First-principles data

When BaCuF$_{6}$Sn (C2, #5) is calculated with HSE06 hybrid DFT, the highest spin magnetic moment among all atomic sites is 0.820 μB and the median of the optical transition energies is 11.89 eV.
We ran SCAN on RbFeO6I (P312) (at 20 GPa) and found that its highest spin magnetic moment among all atomic sites is 1.636 μB.
We ran HSE06 hybrid DFT on O$_{4}$TaTi (P2$_{1}$/c, #14) and found that its highest spin magnetic moment among all atomic sites is 0.859 μB.
We ran PBEsol+SOC on nickel germanate (Fd$\bar{3}$m, #227) and found that its highest spin magnetic moment among all atomic sites is 1.544 μB and its maximum magnitude of the site-projected orbital moment is 0.144 μB. In the lab, it shows an ordered moment of 2.2 μB (cubic, for Ni, 4.2 K).